DFT results

rev-vdW-DF2 gives the reaction TiBr4* → TiBr3* + Br* on Al-terminated Al3Ti(110) precovered with 17.1 Al per nm² (1.4 nm² cell) (remark: DFT didn't follow the whole path) a Ti-Br distance in the transition state (breaking bond) of 2.43 Å, a magnitude of the transition state's imaginary frequency (rigid slab) of 26 cm-1, a net Bader charge on the adsorbate in the transition state of -0.61 e and a zero-point correction to the forward barrier of -0.01 eV.
rev-vdW-DF2 gives the step TiBr4* + SiH3* → TiBr3* + SiH3Br* on the Si/Ti-terminated (131) facet of C54-TiSi2 (axes a < b < c) (remark: a lower path, on which other bonds change too, may exist) a Ti-Br distance in the transition state (breaking bond) of 3.12 Å, a Br-Si distance in the transition state (forming bond) of 3.23 Å, a magnitude of the transition state's imaginary frequency (rigid slab) of 58 cm-1, a net Bader charge on the adsorbate in the transition state of -1.03 e and a zero-point correction to the forward barrier of 0.01 eV.